{"compound": "magnesium aluminium oxide spinel", "system": "Ru(i) defect", "method": "DD-RSH-CAM", "remark": "a lower state may be missing; the guest may have taken a host atom's site; less sure for a partly filled d or f shell; the host's gap may be too wide; this method missed its lab check", "(4+/3+) transition level above the valence band [eV]": 2.65, "(4+/3+) transition level below the conduction band [eV]": 6.58}
{"compound": "InGaZnO4", "space_group": "P2/m", "system": "Li on Zn's site next to interstitial F, with its cations ordered, net spin 2 μB at charge 0 and 1 μB at charge -1", "method": "r²SCAN", "remark": "the same atoms are lower as another defect; this method missed its lab check", "(0/−) acceptor level above the valence band [eV]": 0.23, "(0/−) acceptor level below the conduction band [eV]": 1.56}
{"compound": "galena (PbS)", "space_group": "Fm-3m", "system": "P on Pb's site", "method": "HSE06 + a hydrogenic model with r²SCAN's band mass", "remark": "spin-orbit coupling matters here, and is left out; this method missed its lab check", "(+/0) donor level above the valence band [eV]": 0.80, "(+/0) donor level below the conduction band [eV]": 0.00}
{"compound": "ordered Ga0.5Al0.5Sb", "space_group": "P-4m2", "system": "Mo(Ga) defect, ordered alloy", "method": "HSE06", "remark": "spin-orbit coupling matters here, and is left out; less sure for a partly filled d or f shell", "(+/0) donor level above the valence band [eV]": 0.47, "(+/0) donor level below the conduction band [eV]": 0.62, "(0/−) acceptor level above the valence band [eV]": 0.85, "(0/−) acceptor level below the conduction band [eV]": 0.24}
{"compound": "alpha-quartz SiO2", "space_group": "P3221", "system": "C on O's site next to interstitial Li, net spin 2 μB at charge +1 and 1 μB at charge 0, in a metastable form at charge +1", "method": "DD-r²SCAN", "remark": "the pair isn't bound at some charges", "(+/0) donor level above the valence band [eV]": 3.60, "(+/0) donor level below the conduction band [eV]": 6.98}
{"compound": "4H-SiC", "space_group": "P63mc", "system": "Al on Si's site next to Si on C's site, in its lowest form at each charge", "method": "r²SCAN", "remark": "the pair may not be bound; not checked against measurements", "(0/−) acceptor level above the valence band [eV]": 1.11, "d(ET − EV)/dp, 0/-1 level [meV/GPa]": 10, "∂(E_CBM − ε(0/-1))/∂P [meV/GPa]": -7}
{"compound": "beta-gallium sesquioxide", "system": "Li(Ga)-V(O) complex, Ga site with 4 O neighbours at a mean 1.84 Å and O site with 3 Ga neighbours at a mean 1.91 Å, magnetic moment 2 μ_B at q = +2 and 1 μ_B at q = +1", "method": "HSE06", "(2+/+) double donor level above the valence band [eV]": 0.64, "(2+/+) double donor level below the conduction band [eV]": 3.57}
{"compound": "cubic yttrium sesquioxide", "system": "Al(Y) defect, at the Y site with 6 O neighbors (average distance 2.28 Å), spin moment 0 μB in the 0 charge state and 1 μB in the -1 charge state", "method": "HSE06", "(0/−) acceptor level above the valence band [eV]": 5.31, "(0/−) acceptor level below the conduction band [eV]": 0.35}
{"compound": "ordered Hf0.5Zr0.5O2", "space_group": "P-1", "system": "Ag(Zr) defect, ordered alloy", "method": "DD-RSH-CAM", "remark": "less sure for a partly filled d or f shell", "(+/−) transition level above the valence band [eV]": 2.04, "(+/−) transition level below the conduction band [eV]": 4.48, "(−/2−) double acceptor level above the valence band [eV]": 2.40, "(−/2−) double acceptor level below the conduction band [eV]": 4.12, "(2−/3−) triple acceptor level above the valence band [eV]": 3.45, "(2−/3−) triple acceptor level below the conduction band [eV]": 3.08}
{"compound": "monoclinic HfO2", "space_group": "P21/c", "system": "W on Hf's site next to a vacancy of O, on the O site with 3 Hf neighbours at a mean 2.08 Å, net spin 2 μB at charge -2 and 1 μB at charge -3", "method": "HSE06", "remark": "the spin is unsure", "(2−/3−) triple acceptor level above the valence band [eV]": 5.01, "(2−/3−) triple acceptor level below the conduction band [eV]": 0.71}
{"compound": "wurtzite AlN", "space_group": "P63mc", "system": "B on Al's site next to Zr on Al's site, in its lowest form at each charge", "method": "HSE06", "remark": "not checked against measurements", "(+/0) donor level above the valence band [eV]": 4.33, "d(ET − EV)/dp, +1/0 level [meV/GPa]": 6, "∂(E_CBM − ε(+1/0))/∂P [meV/GPa]": 37}
{"compound": "cubic diamond (carbon)", "system": "Be(C)-V(C) complex, most stable configuration of each charge state", "method": "r²SCAN", "(−/2−) double acceptor level above the valence band [eV]": 2.32, "d(ET − EV)/dp, -1/-2 level [meV/GPa]": 6, "∂(E_CBM − ε(-1/-2))/∂P [meV/GPa]": -1}
{"compound": "gallium monophosphide (GaP)", "system": "vanadium replacing Ga, total magnetic moment 2 μB for q = 0 and 3 μB for q = -1", "method": "r²SCAN", "remark": "this method missed its lab check", "(0/−) acceptor level above the valence band [eV]": 1.44, "(0/−) acceptor level below the conduction band [eV]": 0.40}